{"compound": "β′-Mg9Si5", "system": "Cu substituting for Mg (11-fold site), 1 out of 18", "method": "DFT-HSE06", "DOS within ~0.4 eV of EF [states/eV per atom]": 0.159}